We ran r2SCAN+rVV10 on the reaction O-H* + NiCp2 → O-Ni(C5H5)* + CpH (NiCp2 = bis(cyclopentadienyl)nickel) at a full inhibitor layer of (dimethylamino)trimethylsilane (bound by SiMe3(NMe2) + H* → SiC3H9* + C2H7N; 0.7 per nm²) on methylated amorphous SiO2 (a model of SiOCH), with 2.8 Si-CH3 and 1.4 OH per nm² (1.45 nm² cell) (remark: not checked against measurements; one patch of a glass that a learned potential made; the slab may have a lower form) and found that its energy of the transition state with respect to the separated reactants is 0.99 eV, its activation barrier relative to the adsorbed state is 1.56 eV, its transition-state destabilization by the inhibitor (positive if raised), inhibited minus uninhibited surface at their respective best sites is 0.75 eV, its E(adsorbed products) − E(separated reactants) is 0.25 eV and its E(separated products) − E(separated reactants) is 0.95 eV.
We ran optB88-vdW//r2SCAN+rVV10 on the reaction [C2H5S2]* + Ru(tmm)(CO)3 → [C2H5S2]Ru(tmm)(CO)2* + CO (Ru(tmm)(CO)3 = tricarbonyl(trimethylenemethane)ruthenium) at a full inhibitor layer of 1,2-ethanedithiol (bound by ethanedithiol → C2H5S2* + ½ H2; 3.4 per nm²) on clean TiN(100) (1.78 nm² cell) (remark: not checked against measurements; an unconfirmed saddle; its electronic state is in doubt; the reference layer relaxed to a lower form) and found that its energy of the transition state with respect to the separated reactants is 0.94 eV and its activation barrier relative to the adsorbed state is 1.53 eV.
We ran optB88-vdW//r2SCAN+rVV10 on the reaction MoCl5 → MoCl4* + Cl* at a full inhibitor layer of butanal (bound by butanal → C4H7O* + ½ H2; 6.1 per nm²) on clean (0001) surface of cobalt (1.47 nm² cell) (remark: not checked against measurements; an unconfirmed saddle; the adsorbed precursor is ionized, so this holds only at about one per cell; the inhibitors move aside, over an unknown barrier) and found that its activation barrier relative to the adsorbed state is 2.28 eV.
We ran transition-state theory on HSE06-D3(BJ)//r2SCAN+rVV10 on the reaction O-H* + Y(MeCp)3 → O-Y(MeCp)2* + MeCpH (Y(MeCp)3 = tris(methylcyclopentadienyl)yttrium) at a full inhibitor layer of (dimethylamino)trimethylsilane (bound by SiMe3(NMe2) + H* → SiC3H9* + C2H7N; 2.5 per nm²) on amorphous HfO2 with 6.7 OH/nm² (1.19 nm² cell, gas at 10 Pa) (remark: not checked against measurements; a surface atom is drawn up, over an unknown barrier; an unconfirmed saddle; one patch of a glass that a learned potential made; with estimated vibrations) and found that its activation energy for reaction out of the adsorbed state from the Arrhenius equation at 250 °C is 2.56 eV, its log10 k_fwd (k_fwd in s⁻¹, adsorbed reactant) at 250 °C is -13.5, its base-10 logarithm of the reverse rate coefficient in s⁻¹ at 250 °C is 6.4 and its log10 of the reactive sticking probability at 250 °C is -23.1.
We ran transition-state theory on optB88-vdW//r2SCAN+rVV10 on MoCl5 adsorbed on a full inhibitor layer of (dimethylamino)trimethylsilane (bound by SiMe3(NMe2) → SiC5H14N* + H*; 2.7 per nm²), less one molecule per cell, on CoSi2(111) (bare, Si-Co-Si termination) (1.10 nm² cell, gas at 10 Pa) (remark: not checked against measurements; the adsorbed precursor is ionized, so this holds only at about one per cell; with estimated vibrations) and found that its log₁₀ of the equilibrium fractional surface coverage of the undissociated molecule at 400 °C, reactions excluded is -2.1.
When the reaction C4H3S* + H2O → thiophene + OH* at a full inhibitor layer of thiophene (bound by thiophene → C4H3S* + ½ H2; 4.7 per nm²) on bare Cu(111) (1.48 nm² cell, gas at 10 Pa) is calculated with transition-state theory on optB88-vdW//r2SCAN+rVV10 (remark: r2SCAN+rVV10 missed its lab check on layers' densities and losses; a higher saddle may lie on the way; includes a rearrangement of the surface; other bonds change too; the reference surface relaxed to a lower form; the surface rearranged as it relaxed), the activation energy for reaction out of the adsorbed state from the Arrhenius equation at 250 °C is 0.80 eV and the log10 k_fwd (k_fwd in s⁻¹, adsorbed reactant) at 250 °C is 3.4.
When the reaction C2H3O2* + H2O → AcOH + OH* at a full inhibitor layer of acetic acid (bound by AcOH + OH* → C2H3O2* + H2O; 3.8 per nm²) on amorphous-like RuO2 layer on Ru(0001) with 3.8 surface OH per nm² (modelling Ru's native oxide) (1.57 nm² cell) is calculated with r2SCAN+rVV10 (remark: this method missed its lab check on layers' densities and losses; its electronic state is in doubt; one patch of a glass that a learned potential made; other bonds change too), the activation barrier relative to the adsorbed state is 1.61 eV and the energy of the transition state with respect to the separated reactants is 0.27 eV.
When the reaction Ru(tmm)(CO)3 → Ru(tmm)(CO)2* + CO (Ru(tmm)(CO)3 = tricarbonyl(trimethylenemethane)ruthenium) at a full inhibitor layer of butylphosphonic acid (bound by BuPO3H2 + OH* → PC4H10O3* + H2O; 3.4 per nm²), less one molecule per cell, on amorphous MoO3 with 4.1 OH per nm² (a model of molybdenum's native oxide) (1.46 nm² cell) is calculated with optB88-vdW//r2SCAN+rVV10 (remark: not checked against measurements; a structure isn't fully relaxed; from a constrained structure, not a true saddle; one patch of a glass that a learned potential made; the reference layer relaxed to a lower form), the energy of the transition state with respect to the separated reactants is 1.37 eV, the activation barrier relative to the adsorbed state is 2.25 eV and the transition-state destabilization by the inhibitor (positive if raised), inhibited minus uninhibited surface at their respective best sites is 0.89 eV.
When the reaction [C4H9S]* + HfCl4 → Cl* + [C4H9S]HfCl3 at a full inhibitor layer of butanethiol (bound by BuSH → C4H9S* + ½ H2; 5.7 per nm²), less one molecule per cell, on clean (0001) surface of ruthenium (1.57 nm² cell, gas at 10 Pa) is calculated with transition-state theory on rev-vdW-DF2//r2SCAN+rVV10 (remark: not checked against measurements; from a constrained structure, not a true saddle; the top may be a constrained point on the way into the layer; with estimated vibrations), the log10 k_fwd (k_fwd in s⁻¹, adsorbed reactant) at 250 °C is -0.7.
When tricarbonyl(2,3-dimethylbutadiene)ruthenium adsorbed on Si(110) surface with each topmost Si atom capped by one hydrogen atom (1.25 nm² cell, gas at 10 Pa) is calculated with transition-state theory on HSE06-D3(BJ)//r2SCAN+rVV10 (remark: not checked against measurements), the log₁₀ of the equilibrium fractional surface coverage of the undissociated molecule at 250 °C, reactions excluded is -9.4.
When (cyclopentadienyl)tris(dimethylamido)hafnium adsorbed on a full inhibitor layer of (dimethylamino)dimethyl(octyl)silane (bound by SiMe2(nOct)(NMe2) → SiC11H26N* + CH3*; 1.3 per nm²) on clean (110) surface of tungsten (1.48 nm² cell) is calculated with r2SCAN+rVV10 (remark: not checked against measurements), the energy of molecular adsorption, with negative values meaning bound is -0.96 eV.
When the reaction Mo(CO)6 → Mo(CO)5* + CO* at a full inhibitor layer of butyltrihydroxysilane (bound by Si(nBu)(OH)3 → SiC4H11O3* + ½ H2; 5.2 per nm²), less one molecule per cell, on clean (110) surface of molybdenum (1.54 nm² cell, gas at 10 Pa) is calculated with transition-state theory on rev-vdW-DF2//r2SCAN+rVV10 (remark: not checked against measurements; from a constrained structure, not a true saddle; the reference layer relaxed to a lower form; with estimated vibrations), the activation energy for reaction out of the adsorbed state from the Arrhenius equation at 250 °C is 4.44 eV, the log10 k_fwd (k_fwd in s⁻¹, adsorbed reactant) at 250 °C is -33.9 and the log10 of the reactive sticking probability at 250 °C is -47.7.